Calculated properties

With rev-vdW-DF2, we obtain for an ordered monolayer of the thiol C6H5F9S (R-SH → RS* + ½ H2, R = 1H,1H,2H,2H-perfluorohexyl) on bare Al(111) (2.9 molecules per nm², 1 per cell) (remark: this kind of calculation missed its lab check; such changes were mostly too negative; a thicker slab binds a little more weakly) a coating-induced work function change of 0.20 eV.